First-principles data

crystal & symmetry & theory & result \\
\hline
Na$_{3}$Cr$_{3}$Ti$_{2}$O$_{10}$ & Cm & DFT-r2SCAN & magnetic moment 0.00 μB/atom \\
P$_{2}$S$_{16}$ & P1 & r2SCAN+D4 & magnetic moment 0.00 μB/atom \\
MnIBr & P3m1 & r2SCAN+rVV10 & volume 29.9 Å³/atom \\
LiAlSi$_{2}$O$_{6}$ & C2 & DFT-HSE06 & calculated band gap 6.90 eV \\
MgSeO$_{3}$ & Pnma & DFT-r2SCAN & magnetic moment 0.00 μB/atom \\
KMnO4 & I41/a & DFT-r2SCAN & electronic permittivity by r2SCAN 2.84 \\
Hf5Rh2Au4Sn6 & Cm & DFT-r2SCAN & magnetic moment 0.00 μB/atom \\
Na5Li3Fe2O10 & P-1 & r2SCAN+U & volume 10.1 Å³/atom \\